First-principles data

[B3LYP] hexagonal Ca₅As₃H (#193): calculated E_g = 1.55 eV
[PET-OMat-S (machine-learned potential)] orthorhombic Mn-Fe-Pt-Ni compound MnFePtNi (#47) (remark: without LO-TO splitting): highest optical phonon frequency at Γ = 263 1/cm
[DFT-PBE] tetragonal Al₃PAs₂ (#119), -0.75% [100] uniaxial strain (remark: without LO-TO splitting): highest optical phonon frequency at Γ = 419 1/cm
[DFT (LDA)] NbWO4 (I-4m2): E_f = -2.60 eV per atom